DFT results

r²SCAN run on monoclinic Sc6PtAs2Se3 (C2/m, No. 12) finished: mean interband ε2 from 800 to 2500 nm = 19
r²SCAN run on tetragonal intermetallic VMnNi6 (P4/mmm, No. 123) finished: resistivity times mean free path along worst axis = 23.8 ×10⁻¹⁶ Ω m², spin polarisation of current = 15 %
r²SCAN run on PdHg (P213) finished: energy of formation = -0.1 eV per atom [lab value: PdHg (P4/mmm): formation enthalpy = -11.3 kcal/mol, or -0.245 eV/atom]
r²SCAN+U run on In2AlVO6 (R3) finished: elastic constant (C11) = 348 GPa, elastic constant (C12) = 181 GPa, elastic constant (C13) = 116 GPa, elastic constant (C33) = 258 GPa, elastic constant (C44) = 65.2 GPa, elastic constant (C14) = 19.6 GPa
r²SCAN run on Ag9Ge2O8(NO3) (P1) finished: energy above hull = 3 meV/atom, cohesive energy = 3.65 eV/atom, density = 6.54 g/cm³
r²SCAN run on monoclinic intermetallic LaGa2Al (C2/m, No. 12) finished: mean interband ε2 from 800 to 2500 nm = 34
r²SCAN+U run on Ba2NiF6 (Cmce) finished: volume = 18 Å³ per atom
r²SCAN+rVV10 run on Tl2SmP2S7 (C2/c) finished: electron mass (along b) = 0.66 m_e, electron mass (at 4° from [10−1]) = 1.3 m_e, electron mass (at 9° from [101]) = 4.1 m_e